Computed values

Calculations on Mn$_{5}$O$_{8}$ (space group #12) with r2SCAN+U yield an α$_{V}$/3 (r2SCAN+U, full QHA, 300 K) of 7.0 ppm/°C, an absolute ratio of negative- to positive-Grüneisen mode contributions to thermal expansion at room temperature, calculated with r²SCAN+U of 0.00 %, a minimum directional thermal expansion coefficient at room temperature (r2SCAN+U) of 5.7 ppm/°C and a r2SCAN+U maximum principal thermal expansivity at room temperature of 8.1 ppm/°C.